Calculated properties

The (110) surface plane of Ga1 Mo1 O4 (space group No. 109) (thickness t = 6.9 Å) was studied in r²SCAN, where its ⟨dNN⟩ equals 1.855 Å, its film thickness t from the outermost nuclear positions equals 6.507 Å and its minimum nearest-neighbour distance equals 1.782 Å.
Within GGA-PBEsol, a (110) surface slab of O4 Ti1 W1 (film thickness ca. 7 Å, Miller indices {100} in the underlying tetragonal lattice, Te substitution at the outermost O positions) is found to have a ⟨dNN⟩ of 2.060 Å, a separation of the outermost nuclei along the surface normal of 8.983 Å and a substituent–host nearest-neighbor distance in the film of 2.607 Å.
The (110) surface plane of C2 Hf2 N3 Zr3 (space group No. 139) (thickness t = 9.2 Å) was studied in r²SCAN, where its ⟨dNN⟩ equals 2.206 Å, its film thickness t from the outermost nuclear positions equals 6.998 Å and its minimum nearest-neighbour distance equals 2.099 Å.
Within r²SCAN, the (110) surface plane of Mg1 Pd2 Zr1 (space group No. 225) (thickness t = 11.4 Å) is found to have a ⟨dNN⟩ of 2.741 Å, a film thickness t from the outermost nuclear positions of 9.422 Å and a minimum nearest-neighbour distance of 2.686 Å.
The (100) surface plane of Al1 Ga1 N2 (space group No. 29) (thickness t = 13.6 Å) was studied in r²SCAN, where its ⟨dNN⟩ equals 1.860 Å, its film thickness t from the outermost nuclear positions equals 11.74 Å and its minimum nearest-neighbour distance equals 1.761 Å.
Within GGA-PBEsol, the (100) surface of ScFeSi (space group I4/mmm) (7.7 Å film) is found to have a ⟨dNN⟩ of 2.390 Å, a film thickness t from the outermost nuclear positions of 5.871 Å and a minimum nearest-neighbour distance of 2.272 Å.
A two-dimensional structure of At1 Br1 Mg1 (space group No. 12) (layer count 1) was studied in HSE06+D3, where its ⟨dNN⟩ equals 2.776 Å, its separation of the outermost nuclei along the surface normal equals 3.607 Å, its a-axis lattice constant equals 4.085 Å and its lattice constant b equals 6.972 Å.
Within r²SCAN, the (100) surface plane of Al1 Ga2 Zr1 (space group No. 119) (thickness t = 3.9 Å) is found to have a ⟨dNN⟩ of 2.658 Å, a film thickness t from the outermost nuclear positions of 2.175 Å and a minimum nearest-neighbour distance of 2.616 Å.
Within r²SCAN, the (110) surface plane of Ge1 La1 Rh1 (space group No. 12) (thickness t = 8.2 Å) is found to have a ⟨dNN⟩ of 2.499 Å, a film thickness t from the outermost nuclear positions of 7.232 Å and a minimum nearest-neighbour distance of 2.436 Å.
Within GGA-PBEsol, the (110) surface plane of Co5 Pd1 (space group No. 123) (thickness t = 5.4 Å) is found to have a ⟨dNN⟩ of 2.403 Å, a film thickness t from the outermost nuclear positions of 3.940 Å and a minimum nearest-neighbour distance of 2.336 Å.
The (11-20) surface plane of Ag1 O2 Tl1 (space group No. 166) (thickness t = 12.0 Å) was studied in r²SCAN, where its ⟨dNN⟩ equals 2.102 Å, its film thickness t from the outermost nuclear positions equals 10.26 Å and its minimum nearest-neighbour distance equals 2.053 Å.
Within r²SCAN, the (110) surface plane of Ag1 Au1 Mg2 (space group No. 225) (thickness t = 13.8 Å) is found to have a ⟨dNN⟩ of 2.803 Å, a film thickness t from the outermost nuclear positions of 11.72 Å and a minimum nearest-neighbour distance of 2.726 Å.